DFT results

crystal & space group & case & functional & substitution energy [eV] \\
\hline
Al$_{2}$Mo$_{4}$TaW & #166 & zirconium incorporated on the tantalum sublattice (Zr$_{Ta}$), 1 in 4 & MACE-MPA-0 (machine-learned potential) & 0.6 \\
Sn$_{2}$SrTe$_{3}$ & #12 & sulfur incorporated on the tellurium sublattice (S$_{Te}$) (site 1 of 2), 1 in 15 & PET-MAD-S 1.6 (machine-learned potential) & -0.4 \\